First-principles data

trigonal CeHICl (No. 164) | r2SCAN+rVV10 | density of states effective mass for electrons 34 m_0 | conduction band effective density of states N_c at 300 K 5e+21 cm^-3 | energy of the next same-spin conduction band above the lowest conduction band 0.00 eV | energy distance to the bottom of the conduction band of opposite spin 0.63 eV | m_h* 5.0 m_0 | hole DOS mass m_dh 2.6 m_0
Na2LiPuBr6 (R3) | r2SCAN+rVV10 | density of states effective mass for electrons 16 m_0 | conduction band effective density of states N_c at 300 K 1.7e+21 cm^-3 | energy of the next same-spin conduction band above the lowest conduction band 0.01 eV | energy distance to the bottom of the conduction band of opposite spin 1.67 eV | hole DOS mass m_dh 23 m_0 | valence-band effective DOS at 300 K 2.7e+21 cm^-3
orthorhombic Li2CaCdSb2 (No. 26) | r2SCAN meta-GGA | density of states effective mass for electrons 0.92 m_0 | conduction band effective density of states N_c at 300 K 2.2e+19 cm^-3 | ΔE to next CB 0.25 eV | m_h* 0.39 m_0 | hole DOS mass m_dh 1.4 m_0 | valence-band effective DOS at 300 K 4e+19 cm^-3
Tl5I2Br3 (C2/m) | r2SCAN+rVV10 | density of states effective mass for electrons 0.33 m_0 | conduction band effective density of states N_c at 300 K 4.8e+18 cm^-3 | ΔE to next CB 1.03 eV | m_h* 0.57 m_0 | hole DOS mass m_dh 0.87 m_0 | valence-band effective DOS at 300 K 2.1e+19 cm^-3